tetragonal CSe2 (#136) (at a pressure of 4 GPa, P41212 starting geometry) was studied in HSE06 (remark: doubtful: it includes the strain energy of another functional's geometry), where its enthalpy with the P42/mnm phase taken as zero equals -0.84 meV per atom.